Simulation summary

Formula, Space group, Theory, Result
LaRh3P2, C2/m, DFT (r2SCAN), number of electrons in occupied 3p states per P atom 3.5; occupied P 3p band center relative to the Fermi level -4.73 eV
CsAlP2Se2S5, C2, r2SCAN+rVV10, number of electrons in occupied 3p states per S atom 4.6; band center ε_3p − E_VBM of occupied S states -2.53 eV
Sc2FeGeSi, #12, DFT (r2SCAN), number of electrons in occupied 3d states per Sc atom 1.9; occupied Sc 3d band center relative to the Fermi level -1.93 eV; number of electrons in occupied 3d states per Fe atom 6.9; occupied Fe 3d band center relative to the Fermi level -2.37 eV; number of electrons in occupied 4s states per Ge atom 1.4; occupied Ge 4s band center relative to the Fermi level -9.32 eV
Ti5Si4, #92, DFT (r2SCAN), number of electrons in occupied 3d states per Ti atom 3.0; occupied Ti 3d band center relative to the Fermi level -1.66 eV; number of electrons in occupied 3p states per Si atom 3.1; occupied Si 3p band center relative to the Fermi level -3.15 eV
RbCu2MnCl8, P-1, r2SCAN+U+rVV10, number of electrons in occupied 4p states per Rb atom 6.0; band center ε_4p − E_VBM of occupied Rb states -9.23 eV; number of electrons in occupied 3d states per Cu atom 9.3; band center ε_3d − E_VBM of occupied Cu states -3.89 eV; number of electrons in occupied 3d states per Mn atom 5.1; band center ε_3d − E_VBM of occupied Mn states -3.98 eV
HfRuIr6, #123, DFT (r2SCAN), number of electrons in occupied 5d states per Hf atom 3.1; occupied Hf 5d band center relative to the Fermi level -3.64 eV; number of electrons in occupied 4d states per Ru atom 7.1; occupied Ru 4d band center relative to the Fermi level -3.43 eV; number of electrons in occupied 5d states per Ir atom 7.8; occupied Ir 5d band center relative to the Fermi level -3.64 eV
Rb3HgNp3S8, #12, r2SCAN+rVV10, number of electrons in occupied 4p states per Rb atom 6.0; occupied Rb 4p band center relative to the Fermi level -11.50 eV; number of electrons in occupied 5d states per Hg atom 9.9; occupied Hg 5d band center relative to the Fermi level -7.01 eV; number of electrons in occupied 6d states per Np atom 2.1; number of electrons in occupied 5f states per Np atom 4.0
SrTiAsF, P4/nmm, DFT (r2SCAN), number of electrons in occupied 3d states per Ti atom 2.9; occupied Ti 3d band center relative to the Fermi level -1.87 eV; number of electrons in occupied 4s states per As atom 1.7; occupied As 4s band center relative to the Fermi level -11.10 eV; number of electrons in occupied 4p states per As atom 4.3; occupied As 4p band center relative to the Fermi level -3.02 eV
CrPd6Bi, P4/mmm, DFT (r2SCAN), number of electrons in occupied 6p states per Bi atom 2.9; occupied Bi 6p band center relative to the Fermi level -4.60 eV
hafnium diantimonide, #58, DFT (r2SCAN), number of electrons in occupied 5d states per Hf atom 3.2; occupied Hf 5d band center relative to the Fermi level -2.72 eV; number of electrons in occupied 5s states per Sb atom 1.6; occupied Sb 5s band center relative to the Fermi level -9.71 eV; number of electrons in occupied 5p states per Sb atom 3.4; occupied Sb 5p band center relative to the Fermi level -3.38 eV
LaNi2Al2, P4/nmm, DFT (r2SCAN), number of electrons in occupied 3p states per Al atom 2.2; occupied Al 3p band center relative to the Fermi level -2.76 eV
BaRhPdSn2, #119, DFT (r2SCAN), number of electrons in occupied 5p states per Ba atom 6.0; occupied Ba 5p band center relative to the Fermi level -13.71 eV; number of electrons in occupied 4d states per Rh atom 8.6; occupied Rh 4d band center relative to the Fermi level -2.16 eV; number of electrons in occupied 4d states per Pd atom 9.4; occupied Pd 4d band center relative to the Fermi level -3.30 eV
RbTlGeOSe2, C2/m, r2SCAN+rVV10, number of electrons in occupied 4p states per Se atom 4.6; band center ε_4p − E_VBM of occupied Se states -1.80 eV
BaMg2NiZn, #123, DFT (r2SCAN), number of electrons in occupied 5p states per Ba atom 6.0; occupied Ba 5p band center relative to the Fermi level -14.02 eV; number of electrons in occupied 3d states per Ni atom 9.2; occupied Ni 3d band center relative to the Fermi level -1.70 eV; number of electrons in occupied 3d states per Zn atom 10; occupied Zn 3d band center relative to the Fermi level -6.87 eV
Ag2ZnGa3, #25, DFT (r2SCAN), number of electrons in occupied 4d states per Ag atom 9.8; occupied Ag 4d band center relative to the Fermi level -5.31 eV; number of electrons in occupied 3d states per Zn atom 10; occupied Zn 3d band center relative to the Fermi level -8.00 eV; number of electrons in occupied 4s states per Ga atom 1.3; occupied Ga 4s band center relative to the Fermi level -6.04 eV
double perovskite Ba2MgWO6, Fm-3m, DFT (r2SCAN), number of electrons in occupied 5p states per Ba atom 5.9; band center ε_5p − E_VBM of occupied Ba states -10.23 eV; number of electrons in occupied 5d states per W atom 3.1; band center ε_5d − E_VBM of occupied W states -3.89 eV; number of electrons in occupied 2p states per O atom 5.2; band center ε_2p − E_VBM of occupied O states -1.95 eV
C9H19O4PSi, #4, r2SCAN+rVV10, number of electrons in occupied 3p states per P atom 1.3; band center ε_3p − E_VBM of occupied P states -5.45 eV; number of electrons in occupied 2p states per O atom 4.7; band center ε_2p − E_VBM of occupied O states -3.39 eV
CN3SO2F3, #14, r2SCAN+rVV10, number of electrons in occupied 2p states per O atom 4.7; band center ε_2p − E_VBM of occupied O states -2.31 eV; number of electrons in occupied 2p states per F atom 5.2; band center ε_2p − E_VBM of occupied F states -4.89 eV
Pd3Pt2Cu3, Immm, DFT (r2SCAN), number of electrons in occupied 4d states per Pd atom 9.4; occupied Pd 4d band center relative to the Fermi level -2.66 eV; number of electrons in occupied 5d states per Pt atom 9.0; occupied Pt 5d band center relative to the Fermi level -3.05 eV; number of electrons in occupied 3d states per Cu atom 9.8; occupied Cu 3d band center relative to the Fermi level -2.11 eV
C6H14N4O8S2, #9, r2SCAN+rVV10, number of electrons in occupied 2p states per C atom 2.7; band center ε_2p − E_VBM of occupied C states -5.48 eV; number of electrons in occupied 1s states per H atom 0.5; band center ε_1s − E_VBM of occupied H states -7.96 eV; number of electrons in occupied 2p states per O atom 4.9; band center ε_2p − E_VBM of occupied O states -3.79 eV
Nb4VSn2, R-3m, DFT (r2SCAN), number of electrons in occupied 5p states per Sn atom 2.9; occupied Sn 5p band center relative to the Fermi level -3.28 eV
Zr4FeAg, #124, DFT (r2SCAN), number of electrons in occupied 4d states per Zr atom 3.1; occupied Zr 4d band center relative to the Fermi level -1.47 eV; number of electrons in occupied 3d states per Fe atom 6.9; occupied Fe 3d band center relative to the Fermi level -1.93 eV; number of electrons in occupied 4d states per Ag atom 9.7; occupied Ag 4d band center relative to the Fermi level -5.63 eV
Rb3LiPu2S6, #12, r2SCAN+rVV10, number of electrons in occupied 4p states per Rb atom 6.0; band center ε_4p − E_VBM of occupied Rb states -10.64 eV; number of electrons in occupied 6d states per Pu atom 2.4; number of electrons in occupied 5f states per Pu atom 5.0; band center ε_5f − E_VBM of occupied Pu states -1.31 eV; number of electrons in occupied 3p states per S atom 4.7
La3RhIrPdSn3, #174, DFT (r2SCAN), number of electrons in occupied 5d states per La atom 2.2; occupied La 5d band center relative to the Fermi level -2.39 eV; number of electrons in occupied 4f states per La atom 0.2; occupied La 4f band center relative to the Fermi level -1.68 eV; number of electrons in occupied 4d states per Rh atom 8.4; occupied Rh 4d band center relative to the Fermi level -2.28 eV